{"formula": "melt-quenched amorphous Hf–Ta–Al–O (21.7 at.% Hf, 8.1 at.% Ta, 2.6 at.% Al and 67.6 at.% O)", "xc": "DFT-r2SCAN", "remark": "a learned potential made the glass", "static dielectric constant ε0": 19.8}
{"formula": "melt-quenched amorphous La–Ta–O (17.1 at.% La, 16.4 at.% Ta and 66.6 at.% O)", "xc": "DFT-r2SCAN", "remark": "a learned potential made the glass", "static dielectric constant ε0": 20.5}
{"formula": "amorphous Sn63Ga27W10 oxide", "xc": "DFT-r2SCAN", "remark": "a learned potential made the glass", "static dielectric constant ε0": 13.0}
{"formula": "melt-quenched amorphous SiC:H (36 at.% Si, 50 at.% C and 14 at.% H, density 2.341 g/cm³)", "xc": "r2SCAN+rVV10", "remark": "a learned potential made the glass", "E-modulus [GPa]": 198, "average bond length d_avg [angstrom]": 1.871, "formation energy [eV atom⁻¹]": 0.227, "mean normal stress (positive in compression) [GPa]": -4.9}
{"formula": "melt-quenched amorphous Zn–Sn–Al–Si–O (28.4 at.% Zn, 6.6 at.% Sn, 5.7 at.% Al, 3.1 at.% Si and 56.2 at.% O)", "xc": "r2SCAN+rVV10", "remark": "a learned potential made the glass", "gravimetric density [g cm⁻³]": 5.258, "E-modulus [GPa]": 102, "average coordination number of the cations": 4.53, "average bond length d_avg [angstrom]": 1.956, "formation energy [eV atom⁻¹]": -1.97}
{"formula": "amorphous Hf64Al22Sc14 oxide", "xc": "r2SCAN+rVV10", "remark": "a learned potential made the glass", "gravimetric density [g cm⁻³]": 7.666, "E-modulus [GPa]": 140, "average coordination number of the cations": 5.96, "average bond length d_avg [angstrom]": 2.059, "formation energy [eV atom⁻¹]": -3.63}
{"formula": "melt-quenched amorphous In29.2Ga6.6Zn5.3O58.9", "xc": "DFT-r2SCAN", "remark": "a learned potential made the glass", "static dielectric constant ε0": 15.5}
{"formula": "melt-quenched amorphous Si–B–O (20.5 at.% Si, 15.4 at.% B and 64.1 at.% O)", "xc": "DFT-r2SCAN", "remark": "a learned potential made the glass", "static dielectric constant ε0": 3.62}